Simulation summary

When Ni₇As (nickel arsenide) [Fm3̄m, no. 225] is calculated with r2SCAN, the pressure derivative of the highest zone-centre vibrational frequency is 3.42 cm⁻¹ per GPa, the Grüneisen constant of the highest-wavenumber vibration at the Brillouin zone centre is 2.30, the min. mode Gruneisen parameter at Γ (wavenumbers over 50 cm⁻¹) is 1.40, the B (hydrostatic compression) is 205 GPa and the highest Γ-point phonon frequency without LO–TO splitting is 306 cm⁻¹.